HfO2 (space group Pca21), Sr on Hf's site next to Ta on Hf's site, charge 0, spin 1/2, about C1 symmetry, nucleus: Ta with 7 O at 1.85 to 2.27 Å, part of the defect, 3.71 Å from the atom with the most spin | r²SCAN on HSE06 geometries (remark: transition-metal guests' couplings missed their lab check; this charge is never the stable one; the electron may be partly the host's own; the isotropic part lacks core polarization; in a test radical the isotropic part was over 25% off the all-electron value) | axial ¹⁸¹Ta hyperfine coupling b (A∥ = a + 2b): 0.12 MHz
zinc-blende gallium arsenide (space group F-43m), Ta_i center, charge +2, spin 3/2, about Td symmetry, nucleus: Ta with 4 Ga at 2.67 to 2.68 Å and 6 As at 2.84 Å, part of the defect and with the most spin | PBEsol on HSE06 geometries (remark: transition-metal guests' couplings missed their lab check; the orbital term is left out, and may be large; the isotropic part lacks core polarization) | axial ¹⁸¹Ta hyperfine coupling b (A∥ = a + 2b): 0.00 MHz